First-principles data

We ran HSE06 (relaxed in HSE06) on amorphous indium gallium oxide (1:5 In:Ga) with one O replaced by N (remark: a learned potential made the glass; not checked against measurements, and a related check on crystals missed) and found that its std. dev. over sites of the effective correlation energy U is 0.53 eV.